formula & space group & case & functional & remark & result \\
\hline
ordered W$_{0.5}$Mo$_{0.5}$N & P3m1, no. 156 & (11-20) facet, 8.7-Å-thick slab & PBE & - & work function 4.1 eV \\
CaMg$_2$Sb$_2$ & P-3m1, no. 164 & (0001) facet, 22.4-Å-thick slab & HSE06@PBE & - & calculated minimum direct band gap 2.348 eV \\
hP12-tungsten diboride & - & neutral B vacancy defect (Vac$_{\mathrm{B}}$) (site 3 of 3), in the boron-rich limit, using a cell of 48 atoms & r2SCAN & - & E$_{form}$ -0.2 eV \\
TiVSi4 & P2/c & (001) surface, 8.1 Å film & rev-vdW-DF2 & doubtful: it includes the strain energy of another functional's geometry & E$_{surf}$ 2.5 J m-2 \\